DFT results

DFT-PBEsol gives Sr2NiSeO6 (I4/m) (remark: not the ground state) a largest on-site spin moment of 1.460 μB.